First-principles data

According to DFT (LDA), trigonal CV₂ (space group P3̄m1, #164) has a D(E) averaged from about 0.2 eV below to about 0.2 eV above EF of 0.562 states/eV per atom. According to PET-OMat-S (machine-learned potential), rhombohedral HgSnSbBi (space group R3m, #160) has a heat of formation of 0.13 eV per atom.